Within PBEsol, Al3P2As (Imm2) (-2.25% uniaxial strain along [001]) is found to have a longest P–X distance (X = first-shell neighbor) of 2.374 Å and an average strain perpendicular to the loading direction of 0.784 %.

Within PBE+D3(BJ), WMoS2Te2 (P-6m2) (+1% uniaxial strain along [0001]) is found to have a unit-cell parameter a of 3.314 Å, a cell length c of 13.00 Å, a density of 8.047 g/cm3, a mean distance to the closest neighbouring atom of 2.572 Å, a shortest center-to-vertex distance in the W coordination polyhedron of 2.704 Å and a longest W–X distance (X = first-shell neighbor) of 2.704 Å.

A 2D sheet of InS (+2.4% biaxial strain in its plane) was studied in revTPSS, where its E_vac − E_CBM equals 4.65 eV.

Within PET-OMAD-S (machine-learned potential), InGa2AlSb4 (Pmm2) (-1% uniaxial strain along [100]) is found to have an E(ε) − E(0) of 0.633 meV atom⁻¹ and a stress along the uniaxial loading direction (positive for tension) of -0.661 GPa.

In3Ga2AlP6 (P3m1) was studied in PBE, where its ΔH_f equals -0.32 eV atom⁻¹.

Ti2GeO6 (C222) (+1.2% uniaxial strain along [100]) was studied in PBEsol (remark: without LO-TO splitting), where its maximum zone-center phonon frequency (no LO-TO splitting) equals 994 cm⁻¹.

tetragonal PbTiO3 (P4mm) was studied in PBE (remark: without LO-TO splitting), where its maximum zone-center phonon frequency (no LO-TO splitting) equals 755 cm⁻¹. In the lab, it shows a highest zone-centre phonon of 794 cm⁻¹ (tetragonal, single crystal, A1(LO3) mode, Raman).

Sn3GeSi2 (Imm2) was studied in PBE, where its unit-cell parameter a equals 4.293 Å, its cell length b equals 4.325 Å, its cell length c equals 18.44 Å, its density equals 4.703 g/cm3 and its mean distance to the closest neighbouring atom equals 2.599 Å.

Within PET-OMat-S (machine-learned potential), BaMnS3 (P63/mmc) is found to have a mean atomic volume of 22.2 Å³ per atom.

CaFe2S4 (I41/amd) (at 6 GPa) was studied in PBE, where its highest spin moment of any atom equals 1.056 Bohr magnetons.

KLaTi2O6 (I-42m) (+1% uniaxial strain along [001]) was studied in PBE, where its theoretical energy band gap equals 2.05 eV.

SiGe (Cm) was studied in PET-OMat-S (machine-learned potential), where its bulk elastic modulus equals 72 GPa.

Ni4Si3Ge (Pm) (+2% uniaxial strain along [100]) was studied in PBE, where its mean atomic volume equals 12.7 Å³ per atom.

NbWMo2Se8 (P3m1) was studied in PBE+D3(BJ), where its unit-cell parameter a equals 3.314 Å, its cell length c equals 25.34 Å, its density equals 7.581 g/cm3, its mean distance to the closest neighbouring atom equals 2.546 Å, its shortest center-to-vertex distance in the W coordination polyhedron equals 2.542 Å and its longest W–X distance (X = first-shell neighbor) equals 2.542 Å.

LaYAl2O6 (R32) was studied in SevenNet-0 (machine-learned potential), where its mean atomic volume equals 10.8 Å³ per atom.

Within PBEsol, cubic RbZnF3 is found to have a static relative permittivity of 8.2.

Cs2AgInBr6 (P4/mmm) was studied in PBEsol, where its density equals 4.882 g/cm3, its mean distance to the closest neighbouring atom equals 2.899 Å, its unit-cell parameter a equals 5.458 Å, its cell length c equals 11.05 Å and its mean Ag-site bond distance (CN = 6) equals 2.780 Å.

Within r2SCAN, WMoC2 (Pmm2) (-1.6% uniaxial strain along [010]) is found to have a unit-cell parameter a of 2.837 Å, a cell length b of 2.869 Å, a cell length c of 5.076 Å, a density of 12.21 g/cm3, a mean distance to the closest neighbouring atom of 2.190 Å and a shortest center-to-vertex distance in the W coordination polyhedron of 2.188 Å.

Within r2SCAN, Ru2NbVN4 (Cm) is found to have a N(E) within ~0.2 eV of E_F of 0.481 states/eV per atom.

Within EAM (force field), NiFe (R-3m) is found to have a total energy with respect to the CsCl structure type of 109.4 meV atom⁻¹.

Within LDA, a sheet of VSnS2Se2 is found to have a N(E) within ~0.2 eV of E_F of 0.553 states/eV per atom, a spin polarization P close to the Fermi level of 22.93 % and a highest spin moment of any atom of 0.559 Bohr magnetons.

Within PBE, NbVO5 (Pmn21) is found to have a theoretical energy band gap of 1.75 eV.

Within GFN1-xTB (tight binding), HfTi3O8 (C222) (+1.2% uniaxial strain along [010]) is found to have a mean atomic volume of 10.8 Å³ per atom.

Within HSE06@PBE, SnSi3O8 (C2/m) (-2% biaxial strain in the (010) plane) is found to have a theoretical min. direct gap of 5.618 eV.